DFT results

| compound | symmetry | functional | remark | mixing enthalpy with respect to P3m1 PtNiAl$_{3}$ and P3m1 PtTiAl$_{3}$ [meV per atom] |
|---|---|---|---|---|
| Pt$_{3}$TiNi$_{2}$Al$_{9}$ | R3 | LAK | doubtful: it includes the strain energy of another functional's geometry | 68.70 |